Simulation summary

We ran r²SCAN+SOC on monoclinic Hg$_{2}$Zn$_{2}$STe$_{2}$Se [Pm, No. 6] and found that its volume per atom is 28 Å^3/atom.